tetragonal niobium rhodium indium antimonide Nb2Rh2InSb (space group I-42d)
functional: DFT-LDA
remark: doubtful: it includes the strain energy of another functional's geometry
formation energy from the elements: -0.43 eV/atom